First-principles data

Formula; System; Theory; Remark; C_Q (e²qQ/h) of ¹¹⁵In [MHz]; Electric-field-gradient (EFG) asymmetry η
amorphous InGaZnO4; "In atom (with a share of the trapped electrons; neighbours O at 2.32, 2.37 and 2.51 Å; nearest metal Zn at 3.05 Å; 3.56 Å from the defect) at interstitial H (charge -1; as a hydroxyl; nearest metals Ga at 2.4 Å, In at 2.6 Å, Ga at 2.7 Å, Zn at 2.8 Å and In at 3.3 Å)"; HSE06 on r2SCAN geometries; "such values missed their lab check, which had only other elements; a learned potential made the glass; it may ionize in a larger cell; metals trap two of the electrons, and in HSE06 such forms are almost never as stable as charge +1"; 236; 0.81